Compound & Symmetry & System & Functional & Remark & Result \\
\hline
NaAgF2 & P2_1/m & - & DD-RSH-CAM & - & calculated bandgap energy 5.48 eV \\
SrAu5 & F-43m & - & DFT-PBEsol & - & orientation-averaged ρλ product 21.09 10⁻¹⁶ Ω m²; polycrystalline Poisson's ratio ν (Hill average) 0.370; isotropic aggregate V_P 3.256 km/s; shear sound speed (polycrystalline) 1.480 km/s; elastic Debye temperature θ_D 183.5 K \\
KAg2SbSe4 & I-42m & +1% biaxial strain in the (100) plane, other dimensions held & optB88-vdW & - & DOS near E_F (about ±0.2 eV) 0.021 states/eV per atom \\
Be4Zn3CdSe8 & P1 & - & DFT-PBEsol & - & cell volume per atom 20.0 Å^3/atom \\
BiAsO4 & I41/a & -0.5% biaxial strain in the (110) plane & DFT-PBEsol & - & strain energy 0.389 meV/atom; average in-plane stress (tensile positive) -0.984 GPa \\
Li2BeZnSb2 & P-4m2 & - & DSH & - & calculated minimum direct energy gap 1.318 eV \\
hcp Al & P63/mmc & +1.6% uniaxial strain along [0001] & vdW-DF3-opt1 & without LO-TO splitting & highest optical phonon frequency at Γ 289 cm^-1 \\
Ni5Li & P4/mmm & - & MS1 & - & DOS near E_F (about ±0.2 eV) 0.812 states/eV per atom; spin polarisation in the vicinity of the Fermi level -65.72 %; maximum spin magnetic moment on a single atom 0.791 μ_B \\
SrMg2InGa & Fmm2 & - & r2SCAN+SOC & - & cell volume per atom 26.0 Å^3/atom \\
AlSn3Cu2 & Fmm2 & -3.6% uniaxial strain along [010] & PBEsol+D3 & - & DOS near E_F (about ±0.2 eV) 0.366 states/eV per atom \\
Fr2AsCl5 & I4mm & - & DFT-PBEsol & doubtful: two programs disagree under PBEsol & double refraction (n_e − n_o) -0.124 \\
PtGaGe & F-43m & on the lattice of CoGaGe & DFT-PBEsol & - & calculated bandgap energy 0.00 eV \\
ZrSnSe3Te & P3m1 & on the lattice of ZrPtSe3Te & HISS & - & calculated bandgap energy 0.00 eV \\
MgLaNi2P2 & P-3m1 & - & SevenNet-l3i5 (machine-learned potential) & without LO-TO splitting & highest optical phonon frequency at Γ 306 cm^-1 \\
ZrTi3Ag4In4 & P-43m & - & SG4 & - & shear sound speed (polycrystalline) 2.196 km/s; elastic Debye temperature θ_D 266.9 K \\
Mg2SnPbS2Se2 & Cm & - & DFT-r2SCAN & without LO-TO splitting & highest optical phonon frequency at Γ 304 cm^-1 \\